crystal; space group; case; method; remark; result
SiO2(0001) (α-quartz, 9.7 F per nm²) after adsorbing 0.7 HF per nm²; -; reaction HF(g) → HF(surface, split or whole), 1.44 nm² slab cell; rev-vdW-DF2//r²SCAN+rVV10; "not checked against measurements; a rebuilt layer, which a real surface needn't reach"; mean reaction energy (from zero up to this coverage) -0.41 eV
diamond cubic Si; Fd-3m; In on Si's site next to Se on Si's site, charge 0, spin 1/2, about C3v symmetry, nucleus: Si with 3 Si at 2.34 Å and 1 Se at 2.48 Å, with the most spin, mean of 3 alike; HSE; probably depends on the cell's size; "net spin on the atom (in its Voronoi cell) 0.121 electrons; net s spin on the atom (in its PAW sphere) 0.004 electrons; net p spin on the atom (in its PAW sphere) 0.040 electrons; net d spin on the atom (in its PAW sphere) 0.001 electrons"
clean Ir(111); -; "band of the rock of CH3 bonded to Ga (mixed with the rock of CH3 bonded to Ir; the highest in wavenumber of 3 such; one mode per cell) at the reacting site after the step GaMe3 → GaMe2* + Me*, 1.0 nm² per periodic cell"; GGA-PBEsol; "not checked against measurements; the product may have lower forms"; infrared intensity (per cell, field normal to the surface) 25 km/mol
amorphous GaZnO_x (Ga/Zn = 1/1); -; "Zn atom (bonded to 4 O; 3.40 Å from the defect) at an O vacancy (charge +2; the missing O was bonded to 2 Ga and 1 Zn; nearest metals Zn at 1.8 Å, Ga at 2.0 Å, Ga at 2.4 Å, Ga at 3.0 Å and Zn at 3.2 Å)"; HSE06 on r²SCAN geometries; "such values missed their lab check; a learned potential made the glass"; quadrupole coupling C_Q of ⁶⁷Zn 23.2 MHz
zinc telluride; F-43m; interstitial P (P_{i}), at the chemical-potential limit giving the lowest formation energy, Δμ(P) = 0 eV (elemental reference); r²SCAN+rVV10 with HSE06 band edges; "a lower state may be missing; an unsure finite-size correction; not checked against measurements"; formation energy with Fermi level at valence band top (charge +3) 2.80 eV
amorphous InZnO_x (In/Zn = 2/1); -; O atom (neighbours In at 2.08 Å (which has 5 O), In at 2.23 Å (6 O), In at 2.24 Å (5 O), In at 2.28 Å (6 O)), non-defective cell, melt-quench realization 3, spectrum broadened by 1 eV, photon energies calibrated using the experimental ZnO peak; r²SCAN with half a core hole; "such values missed their lab check; a learned potential made the glass"; "onset of the O K-edge absorption (where the cross-section reaches 0.25 Mb) 531.13 eV; centroid of the O K-edge absorption (over 528 to 548 eV) 538.51 eV; peak energy of the O K-edge absorption (1st of 4 peaks) 533.1 eV; peak energy of the O K-edge absorption (2nd of 4 peaks) 536.3 eV; peak energy of the O K-edge absorption (3rd of 4 peaks) 540.4 eV; peak energy of the O K-edge absorption (4th of 4 peaks) 544.2 eV"
amorphous InGaO_x (In/Ga = 1/2); -; "Ga atom (bonded to 4 O; 3.36 Å from the defect) at interstitial H (charge -1; as a hydroxyl; nearest metals Ga at 2.4 Å, In at 2.8 Å, Ga at 2.9 Å, Ga at 3.1 Å and Ga at 3.4 Å)"; HSE06 on r²SCAN geometries; "such values missed their lab check; a learned potential made the glass; metals trap two of the electrons, and in HSE06 such forms are almost never as stable as charge +1"; quadrupole coupling C_Q of ⁷¹Ga -15.5 MHz
an extra Bi atom in amorphous Ni50Zr50; -; relaxed from the largest voids, mean over sites; RPBE on r²SCAN geometries; "not checked against measurements; a learned potential made the glass"; "solution energy (against bulk Bi) 0.48 eV; solution energy at the easiest hop's saddle (against bulk Bi) 1.63 eV"
dicobalt silicide; Pnma; randomly distributed O interstitials, 6.2 for every 100 sites of the host lattice, starting from ferromagnetic order; GGA-PBEsol; -; "typical distance from O to the nearest O 4.14 Å; typical distance from O to the nearest Si 1.80 Å; typical distance from O to the nearest Co 2.00 Å; typical distance from Si to the nearest Si 2.98 Å; typical distance from Si to the nearest Co 2.26 Å; typical distance from Co to the nearest Co 2.47 Å"
reaction CH3OH* → CH2OH* + H* on Ru(0001) precovered with 1.3 DMPD per nm²; -; 1.59 nm² cell, dmpd: 2,4-dimethylpentadienyl; rev-vdW-DF2; "this method missed its lab check on clean surfaces' barriers; the clean surface's cell may differ in width"; energy of the transition state less that on the clean surface, both relative to the gas 0.14 eV
ScAl; Pm-3m; free-standing 0.72 nm thick (110) film, 3 atomic layers; RPBE on rescaled r²SCAN geometries; not checked against measurements; "excess energy over the bulk crystal (0 K) 0.419 eV/atom; excess energy per nominal surface area (0 K) 1.22 J/m²"
V_O in amorphous In-Ga-Zn-O (In:Ga:Zn = 1:1:2 at. ratio); -; average of 4 sites, O surrounded by 2 In + 2 Zn; HSE; "a learned potential made the glass; not checked against measurements; the RPA puts such levels lower in energy; some of its traps are shallow in r2SCAN, and may ionise in a larger cell"; transition level below conduction band (+2/0) 0.06 eV
a free-standing (101) film of 8 cation layers cut from polar orthorhombic (Pca21) Hf0.5Zr0.5O2; -; polar axis c, Hf and Zr in alternate planes, with 1 × (NH2⁻ added on the positive face and H⁺ added on the negative face) per 37 Å² cell; HSE06 on r²SCAN+rVV10 geometries; "not checked against measurements; the bare film is only metastable; sensitive to the arrangement of H"; change in ionisation energy from the bare film (from the bulk band edge, mean of both faces) -0.38 eV
chlorine-doped 2H-WS2 (P63/mmc) at a doping concentration of 2.3×10²¹ cm⁻³ (6.25% of S sites); -; bulk layered material, dopants in the neutral charge state, periodically repeated, pristine-host r2SCAN+rVV10 cell, 3m point symmetry at the dopant site, without SOC; HSE06 on r²SCAN+rVV10 geometries; "this method missed its lab check; another form is close in energy, and other methods may prefer it"; computed change in the band gap (undoped host with as many electrons in jellium) -0.037 eV
H2 on clean Pd(111); -; molecularly adsorbed at 0.95 per nm²; RPBE; "the same calculation in r2SCAN+rVV10 missed its lab check; at best metastable, as a reacted form is lower in r2SCAN+rVV10"; adsorption energy (negative if bound) -0.02 eV
hafnon (hafnium silicate); -; P–Ti defect pair (PSi–TiHf), charge -2, spin 1/2, about C1 symmetry, nucleus: O with 1 Si at 1.62 Å, 1 Ti at 2.11 Å and 1 Hf at 2.21 Å, 2.11 Å from the atom with the most spin; DD-PBE0 on HSE06 geometries; the sign means little, as η is near 1; quadrupole coupling eQVzz/h of ¹⁷O 2.78 MHz